First-principles data

zinc blende ZnS, V_Zn–V_Zn pair, charge -2, atom: S with 1 S at 2.13 Å and 2 Zn at 2.38 Å, 1.7 Å from the defect by HSE06 ΔSCF on r²SCAN geometries (remark: such values missed their lab check, which had only other elements) -> S 2p binding energy shift with respect to the pristine bulk 0.02 eV